Simulation summary

An O atom (bonded to 3 In and 1 Zn; 3.03 Å from the defect) at interstitial H (charge +1; as a hydroxyl; nearest metals Zn at 2.4 Å, Zn at 2.5 Å, Zn at 2.7 Å, In at 3.1 Å and Ga at 3.4 Å) in underdense amorphous InGaZnO₄ of density 5.53 g/cm³ was studied in LAK on r2SCAN geometries (remark: such values missed their lab check; a learned potential made the glass; includes a lasting rearrangement of the glass; the sign means little, as η is near 1), where its ¹⁷O QCC (C_Q) equals 2.07 MHz.

An O atom (bonded to 2 In and 1 Ga; 3.55 Å from the defect) at interstitial H (charge +1; as a hydroxyl; nearest metals Ga at 2.5 Å, Ga at 2.5 Å, In at 2.6 Å, Ga at 2.7 Å and In at 3.1 Å) in non-crystalline In–Ga–Zn oxide with [In]:[Ga]:[Zn] = 2:2:1 was studied in r²SCAN (remark: such values missed their lab check; a learned potential made the glass), where its ¹⁷O QCC (C_Q) equals 5.91 MHz and its η_Q equals 0.39.

Within HSE06 on r2SCAN geometries, an O atom (bonded to 3 Ga; 3.79 Å from the defect) at interstitial H (charge +1; as a hydroxyl; nearest metals Ga at 2.4 Å, Ga at 2.5 Å, Ga at 2.7 Å, Ga at 3.1 Å and Ga at 3.3 Å) in amorphous Ga₂O₃ (remark: such values missed their lab check; a learned potential made the glass; includes a lasting rearrangement of the glass) is found to have a ¹⁷O QCC (C_Q) of 6.37 MHz.

Within LAK on r2SCAN geometries, an O atom (bonded to 3 In; 3.86 Å from the defect) at interstitial H (charge -1; as a hydroxyl; nearest metals Zn at 2.4 Å, Zn at 2.5 Å, In at 2.6 Å, In at 2.8 Å and In at 3.0 Å) in amorphous In-Ga-Zn oxide (In:Ga:Zn = 2:1:1) (remark: such values missed their lab check; a learned potential made the glass; metals trap two of the electrons, and in HSE06 such forms are almost never as stable as charge +1) is found to have a ¹⁷O QCC (C_Q) of 4.30 MHz.

An O atom (bonded to 2 In and 2 Ga; 2.72 Å from the defect) at an O vacancy holding two H (charge 0; as two H on metals; the missing O was bonded to 1 In and 2 Ga; nearest metals Ga at 1.9 Å, Ga at 2.0 Å, In at 2.2 Å, In at 3.2 Å and Ga at 3.2 Å) in amorphous In-Ga oxide (In:Ga = 1:1) was studied in HSE06 on r2SCAN geometries (remark: such values missed their lab check; a learned potential made the glass), where its ¹⁷O QCC (C_Q) equals -1.71 MHz.

An O atom (bonded to 1 In and 3 Zn; 2.80 Å from the defect) at interstitial H (charge +1; as a hydroxyl; nearest metals Ga at 2.4 Å, Ga at 2.4 Å, Zn at 2.4 Å, Ga at 2.7 Å and Zn at 2.9 Å) in amorphous In-Ga-Zn oxide (In:Ga:Zn = 1:2:1) was studied in r²SCAN (remark: such values missed their lab check; a learned potential made the glass), where its ¹⁷O QCC (C_Q) equals 1.36 MHz and its η_Q equals 0.19.

An O atom (bonded to 4 In; 3.30 Å from the defect) at an O vacancy (charge +2; the missing O was bonded to 2 In and 1 Zn; nearest metals In at 2.1 Å, Zn at 2.2 Å, In at 2.6 Å, In at 3.3 Å and In at 3.4 Å) in non-crystalline In–Ga–Zn oxide with [In]:[Ga]:[Zn] = 10:1:1 was studied in HSE06 on r2SCAN geometries (remark: such values missed their lab check; a learned potential made the glass), where its ¹⁷O QCC (C_Q) equals 2.68 MHz.